r2SCAN+rVV10 gives C₁₃H₈Br₃CuN₂O in Pc, #7 an O quadrupolar coupling magnitude of 8.82 MHz and an O NQR frequency ν_NQR (highest line) of 2.59 MHz. DFT-r2SCAN gives Rh₂Sn in Pnma, #62 an energy width ΔE of the hyperbolic window of 0.00 eV and a mean ε2 over 800–2500 nm (interband only, no Drude term) of 46.